{"formula": "clean Cu(111)", "case": "one impact of a neutral 5 eV O atom, incident at 90° to the surface plane, undeflected path 0.71 Å from one Cu and 1.90 Å from a second, both in the topmost layer, target temperature 0 K, depth increasing inward from the highest host atom", "xc": "r2SCAN molecular dynamics", "remark": "the total energy wasn't well conserved; one trajectory, not a mean", "potential energy gain after 40.4 fs [eV]": -3.27, "potential energy gain after 47.9 fs [eV]": -2.77, "potential energy gain after 89.8 fs [eV]": -1.31, "potential energy gain after 133.6 fs [eV]": -0.61, "potential energy gain after 184.5 fs [eV]": -2.52, "potential energy gain after 271 fs [eV]": 0.78}
{"formula": "monoclinic HfO₂(-111) after fluorination to a coverage of 18.3 F/nm²", "case": "recoil ejection of HfF from the surface, HfF given 13.84 eV along the outward surface normal as one unit, bound to the surface by 3 Hf-O and 4 Hf-F bonds, Hf 1.78 Å beneath the top atom, 1.31 nm² cell, T = 0 K, one MD run", "xc": "r2SCAN molecular dynamics", "potential energy gain after 139.85 fs [eV]": 8.25, "potential energy gain after 166.85 fs [eV]": 8.60, "potential energy gain after 196.85 fs [eV]": 8.49, "potential energy gain after 229.85 fs [eV]": 8.82}
{"formula": "unsupported monolayer h-BN", "case": "one impact of a neutral 5 eV F atom, at normal incidence, aimed 0.1 Å from the highest B, flight line 0.10 Å from B and 1.38 Å from N, both in the top level, 0 K slab, depth below the top host atom, with heights above it negative", "xc": "r2SCAN molecular dynamics", "remark": "one trajectory, not a mean", "potential energy gain after 1.2 fs [eV]": -0.42, "potential energy gain after 9.7 fs [eV]": -0.55, "potential energy gain after 18 fs [eV]": -0.76, "potential energy gain after 26.5 fs [eV]": 3.30, "potential energy gain after 32.4 fs [eV]": 0.35, "potential energy gain after 54.7 fs [eV]": 1.77}
{"formula": "α-cristobalite SiO2(101) with 4.9 OCH3 per nm²", "case": "recoil ejection of SiO(CH3) from the surface, kick along the outward normal to the group SiO(CH3) as a whole, which has 3 Si-O bonds to the surface and whose Si lies 3.33 Å below the highest atom, 1.63 nm² cell at 0 K, one trajectory after a recoil of 31.68 eV", "xc": "r2SCAN molecular dynamics", "potential energy gain after 49.55 fs [eV]": 19.38, "potential energy gain after 58.26 fs [eV]": 20.62, "potential energy gain after 67.58 fs [eV]": 20.03, "potential energy gain after 77.88 fs [eV]": 20.37}
{"formula": "fluorinated (001) surface of monoclinic ZrO₂ with 7.5 bridging F per nm²", "case": "recoil ejection of ZrF2 from the surface, 13.88 eV recoil along the outward surface normal applied to ZrF₂ as a unit, bridging ligands included, 4 Zr-O and 2 F-Zr surface bonds, Zr 1.14 Å beneath the topmost atom, 1.07 nm² supercell, T = 0 K, single MD trajectory", "xc": "r2SCAN molecular dynamics", "potential energy gain after 134.03 fs [eV]": 8.57, "potential energy gain after 167.03 fs [eV]": 9.12, "potential energy gain after 203.03 fs [eV]": 9.48, "potential energy gain after 242.03 fs [eV]": 9.31}
{"formula": "initially clean Mo(110) with 4.8 H atoms added per nm²", "case": "recoil ejection of MoH from the surface, 7.958 eV outward recoil normal to the surface applied to all of MoH including shared ligands, one trajectory, 10 Mo-Mo, 1 Mo-H, 2 H-Mo bonds to the surface, Mo 1.10 Å below the highest atom, A = 0.84 nm², T = 0 K", "xc": "r2SCAN molecular dynamics", "potential energy gain after 13.99 fs [eV]": 0.96, "potential energy gain after 27.19 fs [eV]": 2.12, "potential energy gain after 44.79 fs [eV]": 3.40, "potential energy gain after 62.39 fs [eV]": 4.58, "potential energy gain after 84.39 fs [eV]": 5.71, "potential energy gain after 110.79 fs [eV]": 6.59}
{"formula": "clean Ru(0001)", "case": "one impact of a neutral 25 eV Kr atom, normally incident, aimed 0.77 Å from a top-layer Ru atom and 1.30 Å from one 2.0 Å deep, substrate temperature 0 K, depths relative to the highest substrate atom, negative above it", "xc": "r2SCAN molecular dynamics", "remark": "one trajectory, not a mean", "potential energy gain after 53.8 fs [eV]": 9.91, "potential energy gain after 78 fs [eV]": 10.00, "potential energy gain after 97.4 fs [eV]": 12.70, "potential energy gain after 117.1 fs [eV]": 14.25, "potential energy gain after 155.4 fs [eV]": 13.41, "potential energy gain after 174.5 fs [eV]": 12.34}
{"formula": "(10-10) surface of wurtzite ZnO, originally clean, then Cl-substituted (O replaced by 2 Cl, 4.5 per nm²)", "case": "recoil ejection of ZnCl from the surface, 9.182 eV recoil along the outward surface normal applied to ZnCl as a unit, bridging ligands included, 1 Zn-O, 2 Zn-Cl and 1 Cl-Zn surface bonds, Zn 1.23 Å beneath the topmost atom, 1.34 nm² supercell, T = 0 K, single MD trajectory", "xc": "r2SCAN molecular dynamics", "remark": "may be off, as the trajectory didn't conserve energy well", "potential energy gain after 13.92 fs [eV]": 0.85, "potential energy gain after 25.36 fs [eV]": 1.57, "potential energy gain after 39.53 fs [eV]": 2.22, "potential energy gain after 54.44 fs [eV]": 2.79, "potential energy gain after 70.87 fs [eV]": 3.52, "potential energy gain after 88.06 fs [eV]": 3.83}
{"formula": "monolayer of MoS2, then modified (S replaced by 2 O: 2.9 per nm²)", "case": "recoil ejection of SO2 from the surface, kick along the outward normal to the group SO2 as a whole with ligands that it shared with its neighbours, which has 1 S-O and 1 O-Mo bonds to the surface and whose S lies 0.87 Å below the highest atom, 1.40 nm² cell at 0 K, one trajectory after a recoil of 2.577 eV", "xc": "r2SCAN molecular dynamics", "remark": "may be off, as the trajectory didn't conserve energy well", "potential energy gain after 20.04 fs [eV]": 0.69, "potential energy gain after 44.04 fs [eV]": 1.33, "potential energy gain after 80.04 fs [eV]": 1.66, "potential energy gain after 266.04 fs [eV]": 1.67, "potential energy gain after 401.03 fs [eV]": 0.72, "potential energy gain after 452.03 fs [eV]": 0.61}
{"formula": "initially clean buckled-dimer Si(100)-p(2×2) with 13.5 F atoms added per nm²", "case": "one impact of a neutral 25 eV Ne atom, incidence along the normal, b = 1.30 Å to F at height 0.8 Å above the top and b = 1.50 Å to F at height 0.6 Å above the top, aimed 0.1 Å from the highest Si atom, slab at 0 K, depths referenced to the host's highest atom, positive below, negative above", "xc": "r2SCAN molecular dynamics", "remark": "one trajectory, not a mean", "potential energy gain after 34.4 fs [eV]": 8.08, "potential energy gain after 43.4 fs [eV]": 6.83, "potential energy gain after 52.3 fs [eV]": 9.53, "potential energy gain after 61.2 fs [eV]": 12.99, "potential energy gain after 70.1 fs [eV]": 14.02, "potential energy gain after 110.9 fs [eV]": 13.17}
{"formula": "clean MgO(100)", "case": "one impact of a neutral 25 eV Ar atom, incident along the normal, aimed at a point 0.1 Å from the highest Mg atom, on a line that passes 0.10 Å from Mg at the top and 0.09 Å from O 2.1 Å below the top, slab at 0 K, depths below the host's highest atom, negative above it", "xc": "r2SCAN molecular dynamics", "remark": "the total energy wasn't well conserved; one trajectory, not a mean", "potential energy gain after 1.2 fs [eV]": -0.03, "potential energy gain after 7.1 fs [eV]": -0.05, "potential energy gain after 13 fs [eV]": 0.00, "potential energy gain after 18.9 fs [eV]": 0.90, "potential energy gain after 25.3 fs [eV]": 9.10, "potential energy gain after 26.8 fs [eV]": 11.26}
{"formula": "restructured variant of non-crystalline Si₃N₄ carrying both NH and F", "case": "one impact of a neutral 15 eV Ar atom, incident along the surface normal, on a trajectory passing 1.77 Å from the H atom 0.7 Å above the top and 1.30 Å from the N atom at the top, substrate at 0 K, depth measured down from the topmost host atom, negative above it", "xc": "r2SCAN molecular dynamics", "remark": "one trajectory, not a mean; a learned potential made the glass", "potential energy gain after 1.3 fs [eV]": -0.01, "potential energy gain after 8.8 fs [eV]": 0.15, "potential energy gain after 16.3 fs [eV]": 1.09, "potential energy gain after 25.3 fs [eV]": 4.03, "potential energy gain after 35.8 fs [eV]": 6.58, "potential energy gain after 40.3 fs [eV]": 7.90}
{"formula": "clean W(110)", "case": "one impact of a neutral 50 eV Ar atom, tilted 30° from normal incidence, impact parameter 0.55 Å relative to the outermost W and 0.63 Å relative to W 2.1 Å under the top, 0 K, depth referenced to the highest host atom (negative above)", "xc": "r2SCAN molecular dynamics", "remark": "one trajectory, not a mean", "potential energy gain after 24.4 fs [eV]": 34.75, "potential energy gain after 30.1 fs [eV]": 7.91, "potential energy gain after 41.4 fs [eV]": 5.26, "potential energy gain after 52.2 fs [eV]": 9.96, "potential energy gain after 57.7 fs [eV]": 10.86, "potential energy gain after 68.5 fs [eV]": 10.18}
{"formula": "(100) germanium substrate, originally bare with buckled dimers in a p(2×2) pattern, that has taken up 4.7 × 10¹⁴ HCl/cm²", "case": "recoil ejection of Cl from the surface, outermost Cl atom with 1 Cl-Ge bond to the surface, 4.224 eV recoil along the outward surface normal, 1.28 nm² cell, 0 K, single trajectory", "xc": "r2SCAN molecular dynamics", "potential energy gain after 12.9 fs [eV]": 0.97, "potential energy gain after 23.84 fs [eV]": 1.80, "potential energy gain after 41.44 fs [eV]": 2.63, "potential energy gain after 61.24 fs [eV]": 3.09, "potential energy gain after 85.44 fs [eV]": 3.37}
{"formula": "fluorinated bixbyite In2O3(111), with 3.4 bridging F per nm²", "case": "recoil ejection of O from the surface, kick 50° from the outward normal at a random open azimuth to the O atom, which has 3 O-In bonds to the surface and lies 0.63 Å below the highest atom, 1.78 nm² cell at 0 K, one trajectory after a recoil of 7.463 eV", "xc": "r2SCAN molecular dynamics", "potential energy gain after 9.05 fs [eV]": 2.20, "potential energy gain after 17.58 fs [eV]": 3.50, "potential energy gain after 26.25 fs [eV]": 4.48, "potential energy gain after 38.73 fs [eV]": 5.44, "potential energy gain after 54.97 fs [eV]": 5.96, "potential energy gain after 84.12 fs [eV]": 6.14}
{"formula": "adsorbate-free amorphous InGaZnO₄", "case": "one impact of a neutral 5 eV H atom, normal impact, aimed 0.1 Å from the top In atom, perpendicular distances of the path 1.69 Å to O level with the top and 0.10 Å to In 1.2 Å below the top, slab temperature 0 K, depth zero at the host's highest atom, positive into the slab, negative above", "xc": "r2SCAN molecular dynamics", "remark": "one trajectory, not a mean; a learned potential made the glass", "potential energy gain after 12.4 fs [eV]": -0.10, "potential energy gain after 14.5 fs [eV]": -0.06, "potential energy gain after 16.6 fs [eV]": 0.03, "potential energy gain after 57.9 fs [eV]": 0.16}
{"formula": "clean Si₀.₅Ge₀.₅(100) with the p(2×2) buckled-dimer reconstruction", "case": "recoil ejection of Ge from the surface, kick along the outward normal to Ge, 3 Ge-Ge and 1 Ge-Si bonds to the surface, 1.50 Å below the highest atom, 1.22 nm² cell at 0 K, one trajectory at 9.73 eV recoil", "xc": "r2SCAN molecular dynamics", "potential energy gain after 10.19 fs [eV]": 0.80, "potential energy gain after 21.73 fs [eV]": 2.11, "potential energy gain after 34.34 fs [eV]": 2.68, "potential energy gain after 45.49 fs [eV]": 3.06, "potential energy gain after 59.56 fs [eV]": 3.76, "potential energy gain after 74.88 fs [eV]": 4.63}
{"formula": "AlN(0001) with three F for every four top Al atoms", "case": "recoil ejection of F from the surface, F sitting 0.49 Å below the top atom, 2-fold coordinated to substrate Al, one run after a 8.005 eV kick straight out along the normal, lateral cell area 1.00 nm², 0 K", "xc": "r2SCAN molecular dynamics", "remark": "the fragment may still share charge with the slab where its flight was stopped", "potential energy gain after 6.11 fs [eV]": 1.08, "potential energy gain after 12.93 fs [eV]": 2.74, "potential energy gain after 19.49 fs [eV]": 3.90, "potential energy gain after 28.68 fs [eV]": 4.96, "potential energy gain after 39.5 fs [eV]": 5.65, "potential energy gain after 49.66 fs [eV]": 5.98}
{"formula": "bare C54-TiSi2(001)", "case": "recoil ejection of Ti from the surface, kick along the outward normal to Ti, 2 Ti-Ti and 8 Ti-Si bonds to the surface, 0.07 Å below the highest atom, 1.57 nm² cell at 0 K, one trajectory at 7.239 eV recoil", "xc": "r2SCAN molecular dynamics", "potential energy gain after 9.79 fs [eV]": 0.82, "potential energy gain after 20.92 fs [eV]": 1.99, "potential energy gain after 33.46 fs [eV]": 3.14, "potential energy gain after 45.49 fs [eV]": 4.00, "potential energy gain after 62.5 fs [eV]": 4.97, "potential energy gain after 79.49 fs [eV]": 5.60}
{"formula": "diamond(100)-(2×1), with one H on each dimer atom", "case": "recoil ejection of H from the surface, outermost H atom with 1 H-C bond to the surface, 4.908 eV recoil along the outward surface normal, 1.01 nm² cell, 0 K, single trajectory", "xc": "r2SCAN molecular dynamics", "potential energy gain after 1.88 fs [eV]": 1.71, "potential energy gain after 4.46 fs [eV]": 3.51, "potential energy gain after 8.46 fs [eV]": 4.24, "potential energy gain after 14.17 fs [eV]": 4.46}
{"formula": "initially clean Al(110) with 1.1 F atoms added per nm²", "case": "recoil ejection of F from the surface, outermost F atom with 1 F-Al bond to the surface, 6.581 eV recoil along the outward surface normal, 0.90 nm² cell, 0 K, single trajectory", "xc": "r2SCAN molecular dynamics", "remark": "the fragment may still share charge with the slab where its flight was stopped", "potential energy gain after 74.97 fs [eV]": 5.37}